Computed values

monoclinic Mn₅S₈ (C2/m); GGA-PBEsol; heat of formation: -0.65 eV/atom